- bcc Mo: PBEsol N(E) within ~0.2 eV of E_F 0.613 states/eV per atom, avg. Fermi velocity v_F 8.070 10⁵ m/s, G_H 126.8 GPa, modulus of elasticity (Hill average) 331.0 GPa, elastic stiffness constant C11 500.6 GPa, elastic stiffness constant C12 175.1 GPa [expt.: shear modulus 120 GPa (polycrystal, arc-cast), Young's modulus 330 GPa (bcc, 293 K), C11 463.7 GPa (bcc, 298 K), C12 176 GPa (bcc)]